Simulation summary

compound & case & functional & remark & result \\
\hline
trisilylamine adsorbed on bare TiN(100) & non-dissociative adsorption, θ = 0.86 nm⁻² & r2SCAN+rVV10 & this method missed its lab check; at best metastable, as a reacted form is lower in r2SCAN+rVV10 & adsorption energy (negative if bound) -1.90 eV \\
the gas-phase reaction SnMe3I → SnMe2I + Me & - & a collision-limit estimate on CCSD(T)//PBE0-D3(BJ) & not checked against measurements & log10 of an upper bound on the high-pressure rate constant in s⁻¹ (200 °C) -12.9; log10 of an upper bound on the high-pressure rate constant in s⁻¹ (300 °C) -7.4; log10 of an upper bound on the high-pressure rate constant in s⁻¹ (400 °C) -3.5 \\